Relaxed structures from a DFT study of Mg on Al's site at the Sb core of the 30° Shockley partial in AlSb (F-43m)

They can include metastable forms and reference structures, such as a clean host or a free molecule. Learned potentials proposed many of the starting structures, and made any amorphous part.

The defect in the dipole's cell (Al287MgSb288, charge -2, net moment 1 μB), relaxed in r2SCAN:
576
Lattice="23.3494 -21.4254 1.0394 22.1577 21.4254 -0.9375 0 0 17.4789" pbc="T T T"
Sb 13.616 10.255 -0.409
Al 16.157 11.131 -0.268
Al 31.305 11.161 -0.319
Sb 18.723 6.672 -0.219
Sb 26.314 6.67 -0.18
Al 21.251 7.554 -0.181
Al 28.829 7.562 -0.235
Sb 21.232 10.232 -0.191
Sb 28.799 10.235 -0.234
Al 23.757 11.122 -0.181
Sb 16.186 13.813 -0.236
Al 18.726 14.695 -0.153
Al 26.289 14.694 -0.162
Al 26.384 3.998 -0.123
Sb 23.766 13.799 -0.136
Sb 18.79 17.37 -0.057
Sb 26.332 17.371 -0.069
Al 21.329 18.276 -0.025
Sb 13.935 -0.475 0.063
Al 29.269 -3.12 0.247
Al 14.108 -3.119 0.264
Sb 34.467 -3.908 0.413
Al 11.646 -6.699 0.537
Al 34.447 -6.613 0.518
Sb 11.616 -4.025 0.601
Sb 9.138 -7.608 0.667
Al 6.701 -3.164 0.818
Al 37.028 -3.066 0.91
Sb 6.87 -0.482 1.036
Al 4.38 0.452 1.08
Sb 44.873 -0.468 1.179
Al 42.384 0.445 1.24
Sb 4.627 3.128 1.336
Sb 37.194 -0.407 1.369
Al 7.19 4.006 1.427
Sb 7.247 6.69 1.503
Al 37.58 4.077 1.619
Sb 37.623 6.737 1.657
Al 9.8 7.551 1.689
Sb 12.358 3.118 1.762
Sb 35.072 3.257 1.811
Al 32.587 7.618 1.807
Sb 32.571 10.274 1.836
Al 12.346 11.173 1.753
Al 14.895 3.98 1.925
Sb 14.905 6.67 1.856
Sb 30.094 6.676 1.94
Sb 17.43 10.241 1.93
Sb 20.072 3.105 2.049
Al 30.157 4.001 2.003
Sb 22.524 6.663 2.01
Al 25.044 7.549 2.005
Al 17.436 7.559 1.951
Sb 25.011 10.221 2
Al 19.963 11.124 1.992
Al 27.528 11.106 1.961
Sb 19.981 13.802 2.034
Sb 27.514 13.771 2.01
Sb 32.741 -0.453 2.116
Sb 27.652 3.105 2.065
Al 22.589 3.99 2.07
Al 22.509 14.695 2.057
Al 25.088 18.282 2.137
Sb 17.739 -0.462 2.201
Sb 25.303 -0.464 2.209
Al 20.234 0.433 2.193
Al 27.811 0.432 2.175
Sb 22.561 17.372 2.153
Mg 12.596 0.406 2.345
Sb 20.399 -18.301 2.402
Al 22.922 -17.397 2.369
Sb 22.997 -14.72 2.446
Al 22.993 -6.693 2.443
Sb 22.93 -4.02 2.365
Al 17.867 -3.13 2.373
Al 25.45 -3.134 2.372
Al 17.977 -13.812 2.507
Al 25.526 -13.827 2.458
Sb 17.983 -11.143 2.531
Sb 25.551 -11.149 2.483
Al 20.498 -10.253 2.482
Al 28.086 -10.267 2.534
Sb 20.474 -7.581 2.458
Sb 28.076 -7.587 2.498
Al 15.431 -6.706 2.524
Sb 15.37 -4.04 2.453
Sb 30.566 -4.011 2.474
Al 33.092 -3.077 2.528
Al 12.945 -10.307 2.643
Al 30.607 -6.688 2.576
Al 35.055 0.718 2.618
Sb 33.167 -11.174 2.682
Sb 12.939 -7.655 2.651
Sb 35.718 -7.554 2.736
Al 7.868 -6.772 2.878
Al 10.356 -3.247 2.89
Al 38.267 -6.702 2.979
Sb 7.859 -4.122 2.986
Sb 38.324 -4.023 3.072
Al 40.888 -3.148 3.176
Sb 3.075 -0.458 3.232
Al 7.968 0.431 3.332
Al 0.585 0.451 3.293
Sb 41.142 -0.478 3.407
Al 38.649 0.395 3.51
Sb 10.317 -0.678 3.604
Sb 8.455 3.084 3.618
Sb 38.801 3.096 3.754
Al 11.062 3.915 3.907
Sb 11.057 6.625 3.916
Al 36.369 7.617 3.86
Al 33.869 4.18 4.006
Sb 33.831 6.818 3.999
Al 13.599 7.545 4.014
Sb 13.61 10.245 3.963
Al 31.307 11.12 4.049
Sb 16.248 3.082 4.136
Sb 18.723 6.666 4.147
Al 28.829 7.557 4.131
Sb 28.794 10.224 4.134
Al 16.15 11.131 4.103
Sb 16.175 13.817 4.139
Sb 31.426 3.107 4.175
Al 18.769 3.986 4.21
Al 26.38 3.99 4.243
Sb 26.315 6.663 4.188
Al 21.25 7.551 4.189
Sb 21.229 10.227 4.178
Al 23.753 11.117 4.189
Sb 23.758 13.792 4.233
Al 18.715 14.695 4.222
Al 26.277 14.686 4.209
Al 31.521 0.411 4.325
Sb 23.87 3.101 4.264
Sb 18.773 17.373 4.326
Sb 26.306 17.359 4.303
Sb 21.52 -0.458 4.392
Sb 29.023 -0.462 4.404
Al 16.525 0.409 4.41
Al 24.026 0.429 4.38
Al 21.311 18.279 4.353
Sb 24.165 -18.295 4.548
Al 21.652 -3.128 4.536
Sb 14.104 -0.563 4.487
Al 19.145 -17.405 4.603
Al 26.707 -17.395 4.565
Sb 26.787 -14.716 4.644
Al 21.736 -13.828 4.638
Sb 24.263 -7.585 4.637
Al 19.207 -6.692 4.643
Sb 19.145 -4.022 4.564
Sb 26.733 -4.027 4.581
Al 29.256 -3.124 4.624
Sb 19.217 -14.727 4.676
Al 29.334 -13.842 4.725
Sb 21.755 -11.151 4.665
Sb 29.364 -11.153 4.734
Al 16.722 -10.257 4.724
Al 24.28 -10.261 4.664
Sb 16.698 -7.591 4.706
Al 26.791 -6.701 4.667
Al 14.161 -3.194 4.691
Sb 14.211 -11.154 4.822
Al 31.903 -10.254 4.845
Sb 31.917 -7.557 4.786
Sb 34.483 -3.908 4.778
Al 11.691 -6.872 4.878
Al 34.452 -6.614 4.886
Sb 11.718 -4.251 4.905
Sb 9.142 -7.65 5.032
Al 6.653 -3.141 5.188
Al 35.112 0.717 5.233
Al 37.066 -3.101 5.261
Sb 6.671 -0.462 5.453
Al 4.236 0.477 5.474
Sb 44.822 -0.463 5.57
Al 42.325 0.442 5.643
Sb 37.424 -0.475 5.722
Sb 4.608 3.137 5.713
Al 7.194 3.977 5.804
Sb 7.244 6.669 5.883
Al 37.605 4.078 5.956
Sb 37.631 6.737 6.023
Sb 35.114 3.232 6.135
Al 9.792 7.548 6.066
Al 12.343 11.169 6.123
Sb 12.432 3.033 6.157
Sb 14.906 6.662 6.221
Al 32.582 7.624 6.215
Sb 32.571 10.277 6.228
Al 14.954 3.974 6.292
Al 30.147 4.005 6.341
Sb 30.089 6.679 6.311
Al 17.439 7.553 6.316
Sb 17.428 10.234 6.296
Al 27.536 11.114 6.33
Sb 20.079 3.108 6.415
Sb 27.644 3.105 6.435
Al 22.596 3.994 6.439
Sb 22.53 6.668 6.379
Al 25.049 7.554 6.373
Sb 25.017 10.226 6.369
Al 19.961 11.118 6.36
Sb 19.979 13.794 6.402
Sb 27.529 13.782 6.374
Al 22.506 14.69 6.427
Sb 10.428 -0.704 6.519
Sb 32.957 -0.393 6.47
Sb 22.554 17.364 6.521
Al 25.075 18.276 6.506
Sb 17.805 -0.464 6.604
Sb 25.273 -0.466 6.593
Al 12.849 0.39 6.592
Al 20.285 0.439 6.582
Al 27.77 0.433 6.572
Al 22.908 -17.395 6.742
Sb 22.926 -4.021 6.737
Al 25.444 -3.135 6.744
Sb 20.382 -18.303 6.776
Sb 22.99 -14.718 6.817
Al 25.521 -13.825 6.83
Sb 20.473 -7.581 6.831
Al 22.99 -6.694 6.815
Sb 30.589 -3.989 6.839
Al 17.895 -3.135 6.756
Al 17.982 -13.808 6.874
Sb 17.983 -11.14 6.902
Sb 25.551 -11.145 6.853
Al 20.498 -10.253 6.854
Al 28.087 -10.26 6.905
Sb 28.084 -7.577 6.867
Al 15.447 -6.74 6.916
Al 30.618 -6.672 6.944
Sb 15.416 -4.082 6.862
Al 33.121 -3.042 6.886
Al 12.952 -10.325 7.04
Sb 33.164 -11.178 7.056
Sb 12.954 -7.682 7.056
Sb 35.712 -7.556 7.109
Al 10.432 -3.324 7.05
Al 7.883 -6.748 7.232
Sb 7.893 -4.089 7.322
Al 38.259 -6.7 7.36
Sb 38.306 -4.018 7.47
Al 40.866 -3.137 7.56
Sb 3.015 -0.467 7.627
Al 8.164 0.375 7.572
Al 0.553 0.459 7.673
Sb 41.055 -0.459 7.828
Al 38.551 0.473 7.968
Sb 8.511 3.04 7.975
Sb 38.782 3.149 8.141
Al 36.373 7.59 8.237
Al 11.096 3.883 8.292
Sb 11.076 6.6 8.268
Sb 13.613 10.242 8.33
Al 33.866 4.052 8.351
Sb 33.856 6.72 8.36
Al 13.607 7.542 8.381
Al 31.304 11.158 8.417
Sb 16.27 3.104 8.518
Sb 31.389 3.131 8.534
Sb 18.729 6.675 8.517
Al 28.829 7.561 8.504
Sb 21.234 10.234 8.548
Sb 28.8 10.233 8.505
Al 16.154 11.124 8.471
Sb 16.182 13.807 8.505
Al 31.603 0.469 8.613
Sb 23.875 3.105 8.637
Al 18.792 3.997 8.583
Al 26.386 3.999 8.616
Sb 26.315 6.671 8.56
Al 21.257 7.558 8.558
Al 23.759 11.124 8.558
Sb 23.767 13.799 8.601
Al 18.721 14.691 8.589
Al 26.289 14.699 8.572
Sb 29.095 -0.451 8.739
Al 16.505 0.434 8.749
Sb 18.784 17.367 8.686
Sb 26.333 17.372 8.658
Al 21.321 18.275 8.723
Sb 14.029 -0.48 8.835
Sb 21.531 -0.46 8.788
Al 24.026 0.434 8.771
Sb 24.16 -18.291 8.917
Al 26.702 -17.388 8.939
Sb 26.741 -4.018 8.948
Al 21.66 -3.131 8.916
Al 19.144 -17.398 8.982
Sb 19.215 -14.72 9.049
Sb 26.782 -14.711 9.017
Al 21.735 -13.826 9.012
Sb 21.756 -11.149 9.036
Al 24.281 -10.258 9.035
Sb 24.266 -7.581 9.007
Al 19.21 -6.699 9.021
Al 26.794 -6.694 9.035
Sb 19.154 -4.027 8.95
Al 14.127 -3.154 9.011
Al 29.267 -3.118 8.986
Al 29.33 -13.843 9.093
Sb 29.362 -11.154 9.102
Al 16.722 -10.274 9.105
Sb 16.704 -7.61 9.097
Sb 14.212 -11.177 9.213
Al 31.9 -10.253 9.213
Sb 31.912 -7.557 9.156
Al 11.68 -6.777 9.227
Sb 11.667 -4.132 9.245
Sb 34.466 -3.908 9.153
Al 34.446 -6.613 9.258
Sb 9.147 -7.612 9.396
Al 6.692 -3.132 9.544
Al 37.028 -3.067 9.652
Sb 6.795 -0.451 9.736
Al 4.319 0.459 9.785
Sb 44.852 -0.471 9.955
Al 42.369 0.445 9.998
Sb 37.197 -0.408 10.113
Sb 4.627 3.127 10.067
Al 7.215 3.957 10.153
Sb 7.252 6.655 10.236
Al 37.58 4.077 10.368
Sb 37.624 6.737 10.414
Al 9.801 7.534 10.418
Sb 12.44 3.052 10.546
Al 32.589 7.624 10.547
Al 12.345 11.168 10.489
Sb 35.072 3.257 10.553
Sb 14.912 6.671 10.592
Sb 32.573 10.282 10.576
Sb 10.309 -0.62 10.654
Al 14.96 3.985 10.671
Al 30.158 4.005 10.743
Sb 30.097 6.68 10.68
Al 17.445 7.56 10.688
Al 25.05 7.558 10.745
Sb 17.433 10.241 10.669
Sb 25.02 10.231 10.738
Al 19.966 11.126 10.731
Al 27.538 11.123 10.697
Sb 27.536 13.792 10.739
Sb 20.08 3.111 10.79
Sb 27.653 3.108 10.806
Al 22.598 3.995 10.81
Sb 22.53 6.67 10.75
Sb 19.986 13.804 10.774
Al 22.516 14.698 10.796
Sb 32.742 -0.452 10.855
Al 20.249 0.44 10.948
Al 27.816 0.436 10.919
Sb 22.575 17.375 10.892
Al 25.105 18.284 10.869
Sb 17.754 -0.457 10.964
Sb 25.31 -0.461 10.958
Al 12.689 0.393 10.959
Sb 20.393 -18.301 11.145
Al 22.914 -17.394 11.114
Sb 22.936 -4.02 11.113
Al 17.877 -3.128 11.122
Al 25.454 -3.132 11.116
Sb 22.991 -14.718 11.189
Al 25.52 -13.824 11.203
Sb 25.548 -11.147 11.224
Al 20.5 -10.254 11.227
Sb 20.478 -7.582 11.207
Sb 28.075 -7.584 11.236
Al 22.996 -6.693 11.187
Sb 15.379 -4.037 11.207
Sb 30.564 -4.008 11.213
Al 17.979 -13.815 11.253
Sb 17.986 -11.148 11.281
Al 28.082 -10.263 11.271
Al 15.428 -6.706 11.274
Al 30.605 -6.684 11.314
Al 33.091 -3.076 11.268
Sb 33.168 -11.187 11.416
Al 12.941 -10.282 11.402
Sb 12.927 -7.624 11.414
Al 10.395 -3.136 11.399
Al 35.056 0.718 11.359
Sb 35.717 -7.558 11.474
Al 7.89 -6.732 11.602
Al 38.266 -6.705 11.719
Sb 7.912 -4.077 11.687
Sb 38.324 -4.025 11.813
Al 40.888 -3.15 11.921
Al 8.24 0.402 11.913
Sb 3.111 -0.459 11.987
Al 0.612 0.449 12.051
Sb 41.14 -0.481 12.166
Al 38.647 0.392 12.26
Sb 8.504 3.069 12.351
Sb 38.803 3.091 12.498
Sb 11.076 6.623 12.637
Al 36.363 7.636 12.61
Al 11.083 3.914 12.658
Al 33.87 4.185 12.747
Sb 33.83 6.824 12.74
Sb 13.616 10.251 12.7
Al 13.611 7.552 12.752
Al 16.155 11.135 12.842
Al 31.313 11.144 12.784
Sb 16.266 3.109 12.894
Sb 31.428 3.11 12.915
Sb 18.729 6.675 12.888
Sb 26.32 6.67 12.928
Al 21.257 7.558 12.928
Al 28.833 7.57 12.87
Sb 21.237 10.235 12.917
Sb 28.801 10.24 12.872
Al 23.762 11.127 12.927
Sb 16.18 13.82 12.878
Al 26.298 14.701 12.94
Sb 23.872 3.105 13.007
Al 18.791 3.997 12.957
Al 26.382 3.996 12.984
Sb 23.775 13.803 12.97
Al 18.722 14.698 12.962
Sb 26.347 17.378 13.031
Sb 13.987 -0.483 13.145
Sb 21.522 -0.456 13.144
Sb 29.027 -0.46 13.145
Al 16.472 0.438 13.125
Al 24.028 0.433 13.127
Al 31.525 0.413 13.065
Sb 18.785 17.375 13.066
Al 21.327 18.279 13.093
Sb 24.174 -18.295 13.284
Al 19.146 -17.408 13.348
Al 26.718 -17.398 13.297
Sb 19.143 -4.019 13.315
Sb 26.737 -4.026 13.323
Al 21.652 -3.127 13.282
Sb 19.22 -14.73 13.42
Sb 26.789 -14.718 13.382
Al 21.737 -13.83 13.383
Al 29.335 -13.843 13.446
Sb 21.758 -11.153 13.408
Al 24.282 -10.261 13.407
Sb 24.267 -7.586 13.38
Al 19.204 -6.69 13.387
Al 26.793 -6.7 13.407
Al 14.112 -3.149 13.392
Al 29.259 -3.122 13.365
Sb 29.365 -11.154 13.463
Al 16.719 -10.253 13.468
Sb 16.694 -7.588 13.453
Sb 31.916 -7.554 13.519
Sb 34.482 -3.908 13.516
Sb 14.202 -11.127 13.581
Al 31.902 -10.25 13.571
Al 11.658 -6.724 13.601
Al 34.452 -6.614 13.623
Sb 11.623 -4.064 13.586
Sb 9.146 -7.62 13.763
Al 6.712 -3.14 13.907
Al 37.064 -3.102 14.001
Al 35.11 0.718 13.974
Sb 6.923 -0.458 14.102
Al 4.416 0.454 14.168
Sb 44.85 -0.464 14.324
Al 42.345 0.441 14.392
Sb 4.639 3.131 14.436
Sb 37.417 -0.477 14.466
Al 7.206 4 14.51
Sb 7.25 6.687 14.602
Al 37.605 4.078 14.695
Sb 37.633 6.737 14.759
Al 9.795 7.569 14.778
Sb 12.416 3.084 14.916
Sb 35.114 3.234 14.874
Al 12.348 11.176 14.859
Al 14.952 3.99 15.046
Sb 14.907 6.676 14.964
Sb 30.092 6.688 15.05
Al 32.583 7.638 14.953
Sb 17.433 10.241 15.036
Sb 32.569 10.295 14.965
Al 30.148 4.012 15.08
Sb 22.528 6.667 15.12
Al 17.443 7.56 15.059
Al 25.048 7.554 15.112
Sb 25.017 10.227 15.108
Al 19.967 11.124 15.099
Al 27.535 11.115 15.07
Sb 19.99 13.801 15.14
Sb 27.526 13.783 15.114
Sb 32.957 -0.393 15.211
Sb 20.075 3.11 15.165
Sb 27.646 3.109 15.174
Al 22.594 3.993 15.182
Al 22.52 14.697 15.164
Al 25.112 18.284 15.239
Sb 17.739 -0.453 15.331
Sb 25.278 -0.466 15.334
Al 12.77 0.443 15.302
Al 20.239 0.438 15.31
Al 27.773 0.436 15.312
Sb 22.582 17.373 15.258
Sb 20.393 -18.304 15.517
Al 22.92 -17.4 15.481
Sb 22.928 -4.022 15.478
Al 17.864 -3.124 15.489
Al 25.446 -3.135 15.485
Sb 22.996 -14.722 15.558
Al 17.983 -13.807 15.614
Al 25.527 -13.828 15.57
Sb 17.985 -11.14 15.641
Sb 25.555 -11.148 15.593
Al 20.5 -10.252 15.593
Al 28.09 -10.261 15.639
Sb 20.475 -7.581 15.571
Sb 28.087 -7.579 15.604
Al 15.422 -6.709 15.641
Al 22.992 -6.693 15.555
Sb 15.37 -4.047 15.574
Sb 30.591 -3.99 15.578
Al 33.122 -3.043 15.626
Al 30.62 -6.674 15.681
Sb 33.166 -11.162 15.78
Al 12.928 -10.244 15.778
Sb 12.902 -7.575 15.796
Sb 35.715 -7.551 15.846
Al 10.398 -3.274 15.842
Sb 10.422 -0.648 15.786
Al 7.881 -6.758 15.973
Al 38.263 -6.698 16.099
Sb 7.886 -4.103 16.067
Sb 38.309 -4.017 16.208
Al 40.87 -3.137 16.297
Sb 3.143 -0.459 16.339
Al 0.644 0.449 16.398
Al 8.127 0.486 16.373
Sb 41.054 -0.46 16.563
Al 38.551 0.473 16.705
Sb 8.483 3.133 16.719
Sb 38.786 3.148 16.876
Al 11.073 3.972 17.036
Sb 11.062 6.666 16.99
Al 36.369 7.601 16.961
Al 33.865 4.055 17.089
Sb 33.855 6.724 17.096
Al 13.608 7.558 17.125
Sb 16.246 3.101 17.269
Sb 31.389 3.132 17.272
Al 18.772 3.992 17.328
Al 31.603 0.47 17.353
Sb 23.873 3.103 17.378
Sb 21.512 -0.46 17.508
Sb 29.096 -0.453 17.479
Al 16.424 0.422 17.485
Al 24.012 0.431 17.502
Al 21.647 -3.13 17.647
Sb 24.18 -18.296 17.652
Al 19.149 -17.399 17.719
Al 26.722 -17.4 17.668
Al 21.738 -13.827 17.749
Sb 24.269 -7.583 17.746
Sb 19.139 -4.023 17.676
Sb 26.743 -4.021 17.687
Sb 19.218 -14.721 17.787
Sb 26.793 -14.72 17.752
Al 29.336 -13.836 17.822
Sb 21.76 -11.15 17.774
Sb 29.365 -11.15 17.837
Al 16.717 -10.263 17.834
Al 24.284 -10.259 17.773
Sb 16.693 -7.597 17.816
Al 19.202 -6.694 17.751
Al 26.797 -6.698 17.774
Sb 14.205 -11.163 17.922
Al 31.903 -10.253 17.949
Sb 31.914 -7.557 17.895
